{"compound": "Ti3IrSi4", "space_group": "Pm", "method": "DFT (PBEsol)", "density of states within about 0.4 eV of the Fermi energy [states/eV per atom]": 0.546}
{"compound": "Au5InSn6", "space_group": "C2/m", "system": "tin-site lead (PbSn) (next to 6 Au), with 8.33% lead", "method": "DFT (PBE)", "density of states within about 0.4 eV of the Fermi energy [states/eV per atom]": 0.414}
{"compound": "Si5C3SnGe", "space_group": "Cm", "method": "r2SCAN meta-GGA", "density of states within about 0.4 eV of the Fermi energy [states/eV per atom]": 0.183}
{"compound": "Hf2Ta3C5", "space_group": "R-3m", "system": "carbon-site oxygen (OC) (site 2 of 3), with 20% oxygen", "method": "DFT (PBEsol)", "density of states within about 0.4 eV of the Fermi energy [states/eV per atom]": 0.349}
{"compound": "CrHf2CN2", "space_group": "P3m1", "method": "BLYP", "density of states within about 0.4 eV of the Fermi energy [states/eV per atom]": 0.219, "spin polarization P close to the Fermi level [%]": -24.49, "maximum local spin moment [μB]": 2.085}
{"compound": "Pt6CoIrSi8", "space_group": "Cm", "method": "WC", "density of states within about 0.4 eV of the Fermi energy [states/eV per atom]": 0.248}
{"compound": "NbCo2", "space_group": "Fd-3m", "method": "DFT (PBEsol)", "density of states within about 0.4 eV of the Fermi energy [states/eV per atom]": 1.510}
{"compound": "Hf2WTiO8", "space_group": "Cmmm", "method": "DFT (PBEsol)", "remark": "doubtful", "density of states within about 0.4 eV of the Fermi energy [states/eV per atom]": 0.508}
{"compound": "diamond cubic elemental tin", "method": "DFT (PBE)", "density of states within about 0.4 eV of the Fermi energy [states/eV per atom]": 0.101}
{"compound": "NbMo3Se8", "space_group": "P-6m2", "method": "r2SCAN+D3(BJ)-ATM", "density of states within about 0.4 eV of the Fermi energy [states/eV per atom]": 0.207}
{"compound": "ordered Ta0.5Nb0.5Al3", "space_group": "Cmmm", "system": "niobium-site zirconium (ZrNb), -0.75% (010) epitaxial strain ({001} in tetragonal indexing), dopant fraction 1/4", "method": "r2SCAN meta-GGA", "density of states within about 0.4 eV of the Fermi energy [states/eV per atom]": 0.174}
{"compound": "GeSi3C3Sn", "space_group": "P3m1", "method": "DFT (PBEsol)", "density of states within about 0.4 eV of the Fermi energy [states/eV per atom]": 0.151}
{"compound": "WTi3C4", "space_group": "R-3m", "method": "r2SCAN+SOC", "density of states within about 0.4 eV of the Fermi energy [states/eV per atom]": 0.260}
{"compound": "Cu2FeSSe2", "space_group": "P3m1", "method": "RPBE", "density of states within about 0.4 eV of the Fermi energy [states/eV per atom]": 0.484, "spin polarization P close to the Fermi level [%]": -10.66, "maximum local spin moment [μB]": 2.583}
{"compound": "HfTiN2", "space_group": "P-6m2", "method": "DFT-LDA", "density of states within about 0.4 eV of the Fermi energy [states/eV per atom]": 0.274}
{"compound": "La4CuNiO8", "space_group": "Cmmm", "method": "r2SCAN meta-GGA", "remark": "doubtful", "density of states within about 0.4 eV of the Fermi energy [states/eV per atom]": 0.252, "spin polarization P close to the Fermi level [%]": -74.35}